Task: estimate the PBEsol result for Au_n (n = 5) on bare rutile-phase TiO2(110) (unreacted with the surface) (remark: the same calculation in r2SCAN+rVV10 missed its lab check; depends on the slab's thickness).
Answer: E(heaped or upright) − E(flat-lying) 0.05 eV

Task: estimate the rev-vdW-DF2 result for the Fe_3 cluster on α-cristobalite SiO2(101) (2.4 OSiMe3/nm², 2.4 OH/nm²) (unreacted with the surface) (remark: the same calculation in r2SCAN+rVV10 missed its lab check; may include a change of the surface itself; an atom lies within the surface; rests on an intact structure that is metastable against reacting with the surface).
Answer: E(heaped or upright) − E(flat-lying) 0.15 eV

Q: What does rev-vdW-DF2 give for Co_2/β-Si3N4(10-10) with surface NH2 and NH densities of 4.5 and 4.5 nm⁻², respectively (unreacted with the surface) (remark: the same calculation in r2SCAN+rVV10 missed its lab check; may include a change of the surface itself; an atom lies within the surface)?
A: The E(heaped or upright) − E(flat-lying) is -0.30 eV.

Task: estimate the r2SCAN+rVV10 result for a 3-atom Mo cluster on TiN(111) capped by 1 ML NH occupying the N sites of the following layer (unreacted with the surface) (remark: this method missed its lab check; rests on an intact structure that is metastable against reacting with the surface; an idealized termination).
Answer: E(heaped or upright) − E(flat-lying) -0.33 eV

Task: estimate the RPBE result for a 4-atom Nb cluster on Pt(111) (unreacted with the surface) (remark: the same calculation in r2SCAN+rVV10 missed its lab check).
Answer: E(heaped or upright) − E(flat-lying) 0.97 eV

Q: What does r2SCAN+rVV10 give for a cluster of 3 Zn atoms on adsorbate-free Si(100) in the p(2×2) buckled-dimer reconstruction (unreacted with the surface) (remark: this method missed its lab check; may include a change of the surface itself)?
A: The E(heaped or upright) − E(flat-lying) is 0.52 eV.

Q: What does PBEsol give for Bi_6/(2×1)-O/Mo(110) (θ_O = 0.5 ML, O at 3-fold hollow sites) (unreacted with the surface) (remark: the same calculation in r2SCAN+rVV10 missed its lab check; a larger cell may hold a lower, longer shape; the flat form isn't level)?
A: The E(heaped or upright) − E(flat-lying) is 0.50 eV.

Q: What does r2SCAN+rVV10 give for a 6-atom antimony nucleus on the surface of monolayer MoTe2 (unreacted with the surface) (remark: this method missed its lab check; the flat form isn't level)?
A: The E(heaped or upright) − E(flat-lying) is -1.83 eV.